Computed values

At the HSE06@PBE level, Sn3S2Se4 [No. 156] (+0.75% [1-100] uniaxial strain) shows a calculated energy gap of 1.26 eV.
According to rVV10, PtNi3Si4 [No. 6] ([100]–[010] shear strain: +2.25%) has a calculated energy gap of 0.00 eV.
According to rev-vdW-DF2, Ge2Bi2Te5 [No. 160] (+1% (0001) biaxial strain) has a calculated energy gap of 0.29 eV.
At the DFT (PBE) level, ordered HfTa0.5Nb0.5C2 [No. 12] ((001) plane strained biaxially by -1.5%, remaining dimensions unchanged) shows a calculated energy gap of 0.00 eV.
According to r2SCAN+D3(BJ), ordered Mg0.5Zn0.5SnO3 [No. 146] ((0001) plane strained biaxially by +1.5%, remaining dimensions unchanged) has a calculated energy gap of 2.46 eV.
At the WC level, cubic AlP ((111) plane strained biaxially by +1.6%, remaining dimensions unchanged) shows a calculated energy gap of 1.47 eV. As measured, unstrained AlP (zincblende, F-43m) has a band gap of 2.45 eV (298 K, indirect).
According to DFT (PBE), ordered Sn0.5Ge0.5O2 [No. 65] ([001]–[010] shear strain: +3.6%) has a calculated energy gap of 1.03 eV.
At the PBEsol+U level, SnZn3Hf4O12 [Im-3] shows a calculated energy gap of 3.60 eV.